C15 CaPt₂ by DFT (r2SCAN) => orbital-resolved DOS at E_F for Ca 3d (eV⁻¹ per Ca atom) 0.26, orbital-resolved DOS at E_F for Pt 5d (eV⁻¹ per Pt atom) 0.59
Ba2CaH6 [P-3m1] by DFT (r2SCAN) => energy offset between the first and second valence bands 1.10 eV
Sr8PtIn2 [C2/m] by DFT (r2SCAN) => saturation magnetic polarisation J_s 0.015 T, spin polarization P at the Fermi energy 10 %
SrTi(AsO4)2 [C2/m] by r²SCAN with spin–orbit coupling => valence-band spin splitting 0.00 meV, linear spin-splitting coefficient for holes 0.00 eV Å, conduction-electron spin splitting 0.00 meV, spin-splitting coefficient α_CB 0.00 eV Å
Cu₃SbTe₄ [Pmn2₁] by r²SCAN+rVV10 => orbital-resolved DOS at E_F for Cu 3d (eV⁻¹ per Cu atom) 0.21, orbital-resolved DOS at E_F for Sb 5s (eV⁻¹ per Sb atom) 0.24, orbital-resolved DOS at E_F for Sb 5p (eV⁻¹ per Sb atom) 0.081, orbital-resolved DOS at E_F for Te 5s (eV⁻¹ per Te atom) 0.011, orbital-resolved DOS at E_F for Te 5p (eV⁻¹ per Te atom) 0.49
Ir₄Zr₃ [R-3] by DFT (r2SCAN) => volume-specific absorption cross-section σ_abs/V of a small sphere in H₂O (400–700 nm) 11 μm²/μm³, volume-specific absorption cross-section σ_abs/V of a small sphere in H₂O (700–1350 nm) 4.1 μm²/μm³
Cl₈KScSn₂ [P-1] by r²SCAN+rVV10 => Sc–Cl nearest-neighbor distance 2.45 Å, Sn–Cl nearest-neighbor distance 2.56 Å, K–Cl nearest-neighbor distance 3.06 Å
AgGd₃In₃NiPd [P-6] by DFT (r2SCAN) => palladium 4d occupation number per atom 9.2, mean energy of the filled palladium 4d states measured from the Fermi level -3.51 eV, silver 4d occupation number per atom 9.7, mean energy of the filled silver 4d states measured from the Fermi level -5.40 eV, indium 5s occupation number per atom 1.2, mean energy of the filled indium 5s states measured from the Fermi level -5.75 eV